Within PBEsol+DMFT, Pd4Pt2AlIn (I4/mmm) is found to have a max. long-lived d moment (PM state) of 0.037 μ_B, a maximum instantaneous local moment of a d shell of 0.721 μ_B and an effective mass enhancement of 1.036.

The neutral Hf_Co defect in HfCoPtIn (R3m) (32-atom cell) was studied in PBEsol+DMFT, where its max. long-lived d moment (PM state) equals 1.321 μ_B and its maximum instantaneous local moment of a d shell equals 1.686 μ_B.

Within PBEsol+DMFT, the Cr_Y defect in Y2C3N6 (P-1) (1 in 6) is found to have a max. long-lived d moment (PM state) of 3.018 μ_B and a maximum instantaneous local moment of a d shell of 3.184 μ_B.

Nb2MoCo (Fm-3m) was studied in PBEsol+DMFT, where its max. long-lived d moment (PM state) equals 0.632 μ_B and its maximum instantaneous local moment of a d shell equals 1.732 μ_B.

The O_F defect (site 2 of 2) in Ag2MnF6 (C2/m) (5.56% O) was studied in PBEsol+DMFT, where its max. long-lived d moment (PM state) equals 2.979 μ_B and its maximum instantaneous local moment of a d shell equals 3.100 μ_B.

Within PBEsol+DMFT, Cs2MnF2Cl4 (I4/mmm) is found to have a max. long-lived d moment (PM state) of 3.145 μ_B and a maximum instantaneous local moment of a d shell of 3.334 μ_B.

Within PBEsol+DMFT, a (110)-oriented surface of namansilite (NaMnSi2O6) (12.6 Å film) is found to have a max. long-lived d moment (PM state) of 3.910 μ_B and a maximum instantaneous local moment of a d shell of 3.981 μ_B.

FeZnSnO4 (Imma) was studied in PBEsol+DMFT, where its max. long-lived d moment (PM state) equals 3.855 μ_B and its maximum instantaneous local moment of a d shell equals 3.875 μ_B.

Within PBEsol+DMFT, Co substituting for Cr in Cr2InS4 (I41/amd) (1 in 8) is found to have a max. long-lived d moment (PM state) of 3.214 μ_B and a maximum instantaneous local moment of a d shell of 3.436 μ_B.

The Zn_Cu defect in MnCo2CuN (P2/m) (1 in 6) was studied in PBEsol+DMFT, where its max. long-lived d moment (PM state) equals 2.952 μ_B and its maximum instantaneous local moment of a d shell equals 3.247 μ_B.

Within PBEsol+DMFT, Mn7P4 (P-6m2) is found to have a max. long-lived d moment (PM state) of 3.496 μ_B and a maximum instantaneous local moment of a d shell of 3.658 μ_B.

Within PBEsol+DMFT, the Ta_Pd defect in Cu3Au-type PdCu3 (1 in 8) is found to have a max. long-lived d moment (PM state) of 0.000 μ_B and a maximum instantaneous local moment of a d shell of 0.580 μ_B.

Within PBEsol+DMFT, the Ge_Al defect in A15 V3Al (25% Ge) is found to have a max. long-lived d moment (PM state) of 0.442 μ_B and a maximum instantaneous local moment of a d shell of 1.934 μ_B.

NdRhSi3 (I4mm) was studied in PBEsol+DMFT, where its max. long-lived d moment (PM state) equals 0.004 μ_B and its maximum instantaneous local moment of a d shell equals 1.139 μ_B.

Within PBEsol+DMFT, Hf2Ni2Sn (P42/mnm) is found to have a max. long-lived d moment (PM state) of 0.023 μ_B, a maximum instantaneous local moment of a d shell of 1.029 μ_B and an effective mass enhancement of 1.087.

The (010) surface of MnGa2O4 (C2/m) (7.5 Å film) was studied in PBEsol+DMFT (remark: not the ground state), where its max. long-lived d moment (PM state) equals 4.856 μ_B and its maximum instantaneous local moment of a d shell equals 4.871 μ_B.

Ti2NbMn3 (P4/mmm) was studied in PBEsol+DMFT, where its max. long-lived d moment (PM state) equals 0.445 μ_B, its maximum instantaneous local moment of a d shell equals 1.976 μ_B and its effective mass enhancement equals 1.386.

The Ir_Mo defect in D019 MoCo3 (P63/mmc) (1 in 6) was studied in PBEsol+DMFT, where its max. long-lived d moment (PM state) equals 0.327 μ_B and its maximum instantaneous local moment of a d shell equals 1.776 μ_B.

Within PBEsol+DMFT, Fe5Pt4Pd (P2/m) is found to have a max. long-lived d moment (PM state) of 2.646 μ_B and a maximum instantaneous local moment of a d shell of 2.848 μ_B.

Within PBEsol+DMFT, W substituting for Ni (site 1 of 2) in BaNi4O8 (R-3m) (25% W) is found to have a max. long-lived d moment (PM state) of 1.319 μ_B and a maximum instantaneous local moment of a d shell of 1.583 μ_B.

Within PBEsol+DMFT, Pd2NiF8 (C2/m) (remark: not the ground state) is found to have a max. long-lived d moment (PM state) of 1.889 μ_B and a maximum instantaneous local moment of a d shell of 1.920 μ_B.

Within PBEsol+DMFT, a (010)-oriented surface of Co2Pt2Cu (Imm2) (5.4 Å film) is found to have a max. long-lived d moment (PM state) of 1.824 μ_B and a maximum instantaneous local moment of a d shell of 1.958 μ_B.

The (10-10) surface of ZrNi2Sn (P63/mmc) (3.7 Å film) was studied in PBEsol+DMFT, where its max. long-lived d moment (PM state) equals 0.081 μ_B, its maximum instantaneous local moment of a d shell equals 0.995 μ_B and its effective mass enhancement equals 1.258.

CuVO3 (Im-3) was studied in PBEsol+DMFT, where its max. long-lived d moment (PM state) equals 0.651 μ_B, its maximum instantaneous local moment of a d shell equals 1.531 μ_B and its effective mass enhancement equals 3.217.

Within PBEsol+DMFT, the (10-10) surface of Cs2LiCrBr6 (P-3m1) (12.9 Å film) is found to have a max. long-lived d moment (PM state) of 3.161 μ_B and a maximum instantaneous local moment of a d shell of 3.331 μ_B.

Within PBEsol+DMFT, a (0001)-oriented surface of VAu3 (P63/mmc) (9.2 Å film) (remark: not the ground state) is found to have a max. long-lived d moment (PM state) of 3.301 μ_B and a maximum instantaneous local moment of a d shell of 3.461 μ_B.

MnFe3Co (Imm2) was studied in PBEsol+DMFT, where its max. long-lived d moment (PM state) equals 0.816 μ_B, its maximum instantaneous local moment of a d shell equals 2.203 μ_B and its effective mass enhancement equals 1.960.

Within PBEsol+DMFT, Fe3Al5 (P4/mmm) is found to have a max. long-lived d moment (PM state) of 0.274 μ_B, a maximum instantaneous local moment of a d shell of 1.626 μ_B and an effective mass enhancement of 1.392.

The Mn_Te defect in tellurium trioxide (R-3c) (25% Mn) was studied in PBEsol+DMFT, where its max. long-lived d moment (PM state) equals 1.091 μ_B and its maximum instantaneous local moment of a d shell equals 2.157 μ_B.

Within PBEsol+DMFT, the (001) surface of YFeAl4 (Pmma) (6.7 Å film) is found to have a max. long-lived d moment (PM state) of 0.610 μ_B, a maximum instantaneous local moment of a d shell of 1.769 μ_B and an effective mass enhancement of 1.329.

A neutral Mn vacancy in MnCo4In (F-43m) (24-atom cell) was studied in PBEsol+DMFT, where its max. long-lived d moment (PM state) equals 3.716 μ_B and its maximum instantaneous local moment of a d shell equals 3.843 μ_B.

La substituting for Y in CaCu5-type YFe5 (P6/mmm) (1 in 6) was studied in PBEsol+DMFT, where its max. long-lived d moment (PM state) equals 1.810 μ_B and its maximum instantaneous local moment of a d shell equals 2.367 μ_B.